Computed values

- LaSnO in P-3m1: HSE06 formation energy per atom -2.03 eV atom⁻¹
- CaLaGe2(001) surface in Amm2: r2SCAN (remark: on the La side of (001), next to Ca, Ge and La) r2SCAN energy of N2 fragments coadsorbed on neighboring sites -1.29 eV
- orthorhombic MgGeN2 in Pna21: r2SCAN cell volume per atom 11.7 Å3/atom
- TbBiTe3 in R3m: r²SCAN+rVV10 compression modulus 30 GPa
- CaCu5-type SrCu5 in P6/mmm, (20-21) surface: r2SCAN specific surface energy 1.12 J m-2
- C6H9AsO6 in R3c: r²SCAN+rVV10 STH level depth 1.89 eV, STH binding energy 0.69 eV
- Hg3TeS2 in Cc: HSE06 formation energy per atom -0.24 eV atom⁻¹
- La4Ni3Sn8 in Pmm2: r²SCAN+rVV10 shear elastic modulus 41 GPa, E 104 GPa
- Zr2CN in R-3m: r2SCAN shear elastic modulus 180 GPa, E 436 GPa
- NaBa5Ir4O18 in P1: r2SCAN volumetric mass density 7.21 g cm⁻³, energy relative to competing phases 28 meV per atom, energy of cohesion 4.99 eV atom⁻¹
- CrSe2 in P-3m1: vdW-DF-cx volumetric mass density 6.02 g cm⁻³, energy relative to competing phases 44 meV per atom, Fermi-level density of states 0.29 per eV per atom
- Cu2SnSeS2 in Cc: HSE06 calculated minimum direct energy gap 0.56 eV, bandgap calculated with spin–orbit coupling (SOC) 0.56 eV
- TaSeS in P3m1: r²SCAN+rVV10 net magnetic moment μ 0.00 μB/atom
- Ba2BiSbO6 in C2/m, no spin: r²SCAN+rVV10 calculated minimum direct energy gap 3.31 eV
- Ta2CSe2 in P-3m1, (0001) surface: vdW-DF-cx workfunction 4.98 eV
- Hg3TeI4 in Cc: r²SCAN+rVV10 calculated band gap 1.63 eV